DFT results

## tetragonal Sn [I4/m]
r²SCAN results
mean Bader basin volume V$_{Bader}$ of Sn: 28.0 Å^3

## trigonal TlAgTcCl$_{6}$ [P$\bar{3}$1c]
r2SCAN+rVV10 shifted to the HSE06 gap results
zero-frequency electronic refractive index: 2.08
ε$_{inf}$: 4.34
real part of the complex refractive index at 589 nm: 2.31
zero-frequency electronic birefringence Δn(0): 0.050
Δn(589 nm): 0.107
photon energy hν at the 1 per micron onset of direct absorption: 2.36 eV